| crystal | symmetry | system | theory | remark | result |
|---|---|---|---|---|---|
| H₂P₂ZrO₆ | P3̄m1 | sheet, thickness of 2 layers | HSE06@PBE | - | E_vac − E_VBM 7.90 eV |
| ZnZr₂ (1 0 1) | I4/mmm | 9.5 Å thick | DFT (PBE) | - | specific surface energy 1.68 J/m^2 |
| K2PdCl6 | Fm-3m | (111) surface, 17.2 Å film | DFT (PBE) | - | electron affinity 5.60 eV |
| BaSrF₂Cl₂ | Imma | - | DFT (LDA) | doubtful: it includes the strain energy of another functional's geometry | mixing energy relative to BaFCl and SrFCl in the P4/nmm structure 14.51 meV atom⁻¹ |